Calculated properties

[ZrF(OH)3(H2O)2] dissolved in water (distorted coordination octahedron, total spin 0) was studied in B3LYP-D4/C-PCM with no outer waters, where its Zr-F distance equals 1.998 Å, its shortest zirconium–hydroxide bond length equals 2.009 Å, its d_max(Zr–OH) equals 2.020 Å, its shortest bond distance between zirconium and an aqua ligand equals 2.335 Å and its max. zirconium–water bond length r(Zr–Ow) equals 2.373 Å.

[ZrF2(OH)2(H2O)2] dissolved in water (distorted coordination octahedron, total spin 0) was studied in B3LYP-D4/C-PCM with no outer waters, where its Zr-F distance equals 2.009 Å, its Zr–O(hydroxide) bond distance equals 1.985 Å and its d(Zr–OH2) equals 2.349 Å.